DFT results

Compound, Space group, System, Functional, Average transverse strain [%]
trigonal Pt3Ag2Cu, "P-3m1, #164", under uniaxial strain of +1% in the [11-20] direction, DFT (r2SCAN), -0.319